Calculated properties

Crystal; Case; Theory; Remark; Nuclear quadrupole coupling constant C_Q of ²H [MHz]; EFG asymmetry parameter η
amorphous InGaZnO4 quenched at 270 K/ps; "H atom (neighbours Zn at 1.67 Å (which has 3 O), In at 1.84 Å (5 O); nearest O at 2.54 and 2.57 Å) at interstitial H (charge -1; as H on metal; nearest metals Zn at 1.7 Å, In at 1.8 Å, Ga at 3.0 Å, Zn at 3.0 Å and Ga at 3.5 Å)"; LAK on r2SCAN geometries; "such values missed their lab check, which had only other elements; a learned potential made the glass; usually not the lowest form at this charge"; 0.078; 0.15